Zr3Cu2Zn4 (Cccm, no. 66) by r2SCAN -> copper electric field gradient (Vzz) 5.00 ×10²¹ V/m², Cu quadrupolar asymmetry parameter ηQ 0.26, absolute value of the nuclear quadrupole coupling constant of copper 26.6 MHz, max. NQR freq. (Cu) 13.5 MHz